crystal; symmetry; theory; result
rhodium cobalt arsenide RhCoAs; Pnma; DFT (PBE); largest local magnetic moment (spin contribution) 0.350 μ_B
lead ruthenium niobium oxide Pb2RuNbO6; P4/mmm; PW91; "density of states within about 0.2 eV of the Fermi energy 0.275 states/eV per atom; spin polarisation of the electronic states near the Fermi level -51.95 %; largest local magnetic moment (spin contribution) 0.822 μ_B"